[rev-vdW-DF2] pristine (100) face of ZrN, ordered monolayer of the thiol C18H38S (R-SH → RS* + ½ H2, R = octadecyl), molecular coverage 3.82 nm⁻², 2 per periodic cell: number of gauche torsions along the tails, N_g = 0 per cell, ⟨N_bonds⟩ (molecule–surface) = 2 per molecule, mean bond length between adsorbate S and surface Zr = 2.74 Å
[rev-vdW-DF2] (111) face of bare nickel, ordered monolayer of the carboxylic acid C13H23F3O2 (R-COOH → RCOO* + ½ H2, R = 12,12,12-trifluorododecyl), molecular coverage 3.85 nm⁻², 1 per periodic cell: number of gauche torsions along the tails, N_g = 0 per cell, ⟨N_bonds⟩ (molecule–surface) = 2 per molecule, mean bond length between adsorbate O and surface Ni = 1.94 Å
[rev-vdW-DF2] pristine (100) face of MgO, ordered monolayer of the carboxylic acid C11H5F17O2 (R-COOH → RCOO* + H*, R = 1H,1H,2H,2H-perfluorodecyl, H* on a surface anion), molecular coverage 2.84 nm⁻², 1 per periodic cell: number of gauche torsions along the tails, N_g = 0 per cell, ⟨N_bonds⟩ (molecule–surface) = 2 per molecule, mean bond length between adsorbate O and surface Mg = 2.09 Å
[rev-vdW-DF2] bare wurtzite ZnO(10-10), ordered monolayer of the carboxylic acid C12H22O2 (R-COOH → RCOO* + H*, R = undec-10-enyl, H* on a surface anion), molecular coverage 3.98 nm⁻², 2 per periodic cell: number of gauche torsions along the tails, N_g = 0 per cell, ⟨N_bonds⟩ (molecule–surface) = 1.5 per molecule, mean bond length between adsorbate O and surface Zn = 1.98 Å
[rev-vdW-DF2] (0001) face of bare cobalt, ordered monolayer of the thiol C12H26S (R-SH → RS* + ½ H2, R = dodecyl), molecular coverage 4.76 nm⁻², 1 per periodic cell: number of gauche torsions along the tails, N_g = 0 per cell, ⟨N_bonds⟩ (molecule–surface) = 3 per molecule, mean bond length between adsorbate S and surface Co = 2.25 Å
[rev-vdW-DF2] hydroxylated rutile SnO2(110), with 4.7 terminal OH and 4.7 bridging OH per nm², ordered monolayer of the silanetriol C8H20O3Si (O-H* + R-Si(OH)3 → O-Si(OH)2R* + H2O, R = octyl), molecular coverage 3.11 nm⁻², 2 per periodic cell (remark: sensitive to the slab's thickness; the silanes aren't cross-linked): number of gauche torsions along the tails, N_g = 0 per cell, ⟨N_bonds⟩ (molecule–surface) = 1 per molecule, mean bond length between adsorbate Si and surface O = 1.69 Å
[rev-vdW-DF2] bare α-Al2O3(1-102), ordered monolayer of the thiol C18H38S (R-SH → RS* + H*, R = octadecyl, H* on a surface anion), 2.74 molecules per nm², 2 per cell: number of gauche torsions along the tails, N_g = 1 per cell, ⟨N_bonds⟩ (molecule–surface) = 1 per molecule, mean bond length between adsorbate S and surface Al = 2.33 Å
[rev-vdW-DF2] bare θ-TaN(0001), ending in Ta, ordered monolayer of the phosphonic acid C12H27O3P (R-PO(OH)2 → RPO3H* + ½ H2, R = dodecyl), 4.48 molecules per nm², 1 per cell: number of gauche torsions along the tails, N_g = 0 per cell, ⟨N_bonds⟩ (molecule–surface) = 3 per molecule, mean bond length between adsorbate O and surface Ta = 2.23 Å